Calculated properties

formula	space group	theory	power reflection coefficient at 589 nm [%]	index of refraction at 589 nm	imaginary part of the refractive index at 589 nm	imaginary part of the refractive index at 193 nm
NbSrF$_{6}$	Fm$\bar{3}$m, cubic	DFT (PBEsol)	3.029	1.421	0.003	0.043